Calculated properties

Formula; Symmetry; System; Functional; Remark; Result
(0001) C40 niobium disilicide surface; P6222; 8.8 Å thick film; revPBE; -; density of electronic states g(E) within roughly 0.2 eV on either side of the Fermi level 0.763 states/eV per atom
WGeSi; Cmmm; -; DFT-PBEsol; -; density of electronic states g(E) within roughly 0.2 eV on either side of the Fermi level 0.177 states/eV per atom
(1 0 0) GeSi2C2Sn surface; I-4m2; 5.2 Å thick film; DFT-r2SCAN; doubtful; density of electronic states g(E) within roughly 0.2 eV on either side of the Fermi level 0.389 states/eV per atom
(10-10) Al3Ni2Co surface; P-3m1; 7.0 Å thick film; DFT-PBEsol; -; density of electronic states g(E) within roughly 0.2 eV on either side of the Fermi level 0.589 states/eV per atom
(0 0 1) Ti2CN surface; Pmmn; 18.1 Å thick film; DFT-r2SCAN; -; density of electronic states g(E) within roughly 0.2 eV on either side of the Fermi level 0.309 states/eV per atom
δ′-NbN; P63/mmc; (10-10) surface, 12.8 Å film; DFT-PBE; -; density of electronic states g(E) within roughly 0.2 eV on either side of the Fermi level 0.425 states/eV per atom
(1 1 0) TiCrCN surface; P4/mmm; 4.2 Å thick film; DFT (LDA); doubtful; density of electronic states g(E) within roughly 0.2 eV on either side of the Fermi level 0.856 states/eV per atom
(1 1 1) antifluorite diiridium phosphide surface; -; 12.9 Å thick film; DFT (LDA); -; density of electronic states g(E) within roughly 0.2 eV on either side of the Fermi level 0.437 states/eV per atom
(1 1 0) monoclinic Nb6C5 surface; -; 4.5 Å thick film; DFT-PBE; -; density of electronic states g(E) within roughly 0.2 eV on either side of the Fermi level 0.712 states/eV per atom
MoSi2-type PdTi2; -; -; AM05; -; "density of electronic states g(E) within roughly 0.2 eV on either side of the Fermi level 0.621 states/eV per atom; mean carrier speed at the Fermi energy 4.202 10⁵ m/s"
(11-20) TiZrGe2 surface; P-6m2; 7.9 Å thick film; DFT-PBEsol; -; density of electronic states g(E) within roughly 0.2 eV on either side of the Fermi level 0.658 states/eV per atom
CoCuAl; F-43m; (110) surface, 5.9 Å film; DFT-r2SCAN; -; "density of electronic states g(E) within roughly 0.2 eV on either side of the Fermi level 0.521 states/eV per atom; spin polarization around the Fermi energy -46.76 %; highest spin moment of any atom 1.832 Bohr magnetons"